Computed values

Compound, Space group, Theory, Remark, Sr2GaSbO6–Ca2GaSbO6 mixing energy (I4/m endmembers as reference) [meV atom⁻¹]
tetragonal SrCaGaSbO6, I-4, MACE-MPA-0 (machine-learned potential), doubtful: the cell and its end members may not have kept one structure, 3.214